Calculated properties

Calculations on a film with its surfaces parallel to the (010) planes of Ir-Pt compound IrPt (roughly 8 Å in thickness, outermost Ir sites occupied by Ni) with LDA (VWN) yield a N(E) within ~0.2 eV of EF of 1.458 states/eV per atom and a maximum local spin moment of 0.000 μB.